DFT results

With r²SCAN, we obtain for ScGe₃ [Cmcm, orthorhombic] a lowest antisite pair formation energy of 2.91 eV.
With r²SCAN, we obtain for Ti₁₅OsS₃₂ [Cm, monoclinic] a total magnetic moment per atom of 0.00 Bohr magnetons per atom.
With r2SCAN+rVV10, we obtain for NiAgBi₂ [P-3m1, trigonal] a total magnetic moment per atom of 0.00 Bohr magnetons per atom.
With r²SCAN, we obtain for Cr₃Ir [Pm-3n, cubic] (spin-restricted) a formation energy from the elements of 0.14 eV/atom.
With the study of adsorption in HSE06+D4 (starting from r2SCAN's structures), we obtain for a (02-21)-oriented surface of Lu₂AgAl₃ [R-3m, rhombohedral] a HSE06-D4 adsorption energy of OH of -2.14 eV, an adsorption energy of chlorine from HSE06 with the D4 dispersion correction of -2.63 eV and a HSE06+D4 adsorption energy difference ΔE_Cl* − ΔE_OH* of -0.48 eV.
With r²SCAN, we obtain for a (12-1)-oriented surface of LaLu₁₅O₁₆Se₈ [Cm, monoclinic] a surface energy per unit area of 0.73 J m⁻².
With r2SCAN+rVV10, we obtain for Mg₂Ge₂As₃P [C2, monoclinic] a rigidity modulus of 30 GPa and a Young's modulus of 78 GPa.
With r2SCAN+rVV10, we obtain for a (01-12)-oriented surface of Mg₃In₂Se₆ [R3, rhombohedral] a surface energy per unit area of 0.63 J m⁻².
With DFT (r2SCAN), we obtain for K₂Ni₂TeO₆ [C2/m, monoclinic] (start: r²SCAN) a starting DFT (r2SCAN) gap for G0W0 of 2.66 eV.
Calculations on LiBiS₂ [R-3m, rhombohedral] with an optimally tuned hybrid (PBE-based) yield a tuned short-range exact-exchange admixture of 21.0 % and a spread of the Wannier function used for tuning of 3.26 Å².
Calculations on ZrS3 [P21/m] with r2SCAN+rVV10 yield a cell volume per atom of 20.9 Å³/atom.
Calculations on Ba₂CaTeO₆ [Fm-3m, cubic] with r²SCAN yield a formation energy from the elements of -2.63 eV/atom.
With r²SCAN, we obtain for the (30-31) surface of LaIr3Ga2 [P6/mmm] a vacuum work function of 4.11 eV.
Calculations on Ti2TaAlC2 [P63/mmc] with r²SCAN yield a cell volume per atom of 12.9 Å³/atom.
With r2SCAN+U, we obtain for the (10-11) surface of BaZn2V2O8 [P-3] a surface energy per unit area of 0.42 J m⁻².
Calculations on a (001)-oriented surface of Y₂MgCu₂ [P4/mbm, tetragonal] with r²SCAN yield a surface energy per unit area of 1.20 J m⁻².
Calculations on ErNi₄In [F-43m, cubic] with r²SCAN (remark: 4f moments left out) yield a total magnetic moment per atom of 0.00 Bohr magnetons per atom.
Calculations on a (131)-oriented surface of Mn₃Al₂Ge [Cmmm, orthorhombic] with r²SCAN yield a r2SCAN molecular adsorption energy of N₂ of -0.17 eV.
With r²SCAN, we obtain for KBiTe₂ [R-3m, rhombohedral] a cell volume per atom of 37.2 Å³/atom.
Calculations on Pr₂Pt₃Ga₅ [Ibam, orthorhombic] with r²SCAN (remark: 4f moments left out) yield a total magnetic moment per atom of 0.00 Bohr magnetons per atom.
With G₀W₀@r2SCAN, we obtain for PbIn2O5 [Cmcm] a computed difference between the direct and fundamental G0W0 band gaps without excitonic effects of 0.18 eV.
Calculations on strontium metavanadate (SrV₂O₆) [Pnma, orthorhombic] with HSE06 yield a computed smallest direct gap of 4.53 eV, a D_calc of 4.17 g cm⁻³ and a signed distance to the hull of all other phases (positive above) of 22 meV/atom.
With r²SCAN, we obtain for Dy₂SnS₅ [Pbam, orthorhombic] (remark: 4f levels left out) a computed band gap E_g of 0.51 eV.
With HSE06, we obtain for Zn7Ni8CrO16 [C2/m] a largest local moment of 3.14 μB, a volume magnetization μ_0M of 0.00 T and an E(lowest non-FM order) − E(FM) of -12 meV per magnetic atom.